First-principles data

According to TASK, Sn on Ga's site near the interface of amorphous HfO2 on amorphous InGa3Zn2O8 (1.4 Å into the amorphous InGa3Zn2O8 from interface 1, at a site bonded to 5 O) (remark: one site in one model; shallow levels aren't counted; includes a wider rearrangement of the stack; a lower state of another sort isn't counted) has a q for E_VBM ≤ EF ≤ E_CBM in a-InGa3Zn2O8 of 1 e.
According to r2SCAN, interstitial C near the a-Al2O3/a-InGa3Zn2O8 interface (0.8 Å into the amorphous InGa3Zn2O8 from interface 2, bonded to 1 Ga + 2 O at charge +2, bonded to 1 Ga + 1 In + 1 O at charge 0) (remark: one site in one model; shallow levels aren't counted; includes a wider rearrangement of the stack) has a q for E_VBM ≤ EF ≤ E_CBM in a-InGa3Zn2O8 of 2 e.